formula; system; method; quadrupole coupling eQVzz/h of ⁶⁹Ga [MHz]; net spin on the atom (in its Voronoi cell) [electrons]
alpha-GaN; Pt at an interstitial site, charge +1, spin 1/2, about C1 symmetry, nucleus: Ga with 4 N at 1.89 to 2.05 Å and 1 Pt at 2.48 Å, 2.48 Å from the atom with the most spin; r²SCAN on HSE06 geometries; -29.7; 0.002
β-Ga2O3; complex of an In substitutional on Ga and a Ca substitutional on Ga, charge 0, spin 1/2, on the Ga site with 6 O at a mean 2.00 Å and the Ga site with 6 O at a mean 2.00 Å, about C1 symmetry, nucleus: Ga with 6 O at 1.93 to 2.06 Å, 2.06 Å from the atom with the most spin; r²SCAN on HSE06 geometries; 13.8; -0.006